Computed values

When a lead-for-aluminum substitution (Pb_Al) (site 2 of 3) in Al4Cu3PtLa2 (space group C222) (substituted fraction x = 1/12) is calculated with r2SCAN+rVV10, the density of states within about 0.4 eV of the Fermi energy is 0.571 states/eV per atom. We ran mBEEF on a neutral silicon vacancy defect (Vac_Si) in MoNbSi (space group Pnma) (cell size N_atoms = 24) and found that its density of states within about 0.4 eV of the Fermi energy is 0.638 states/eV per atom.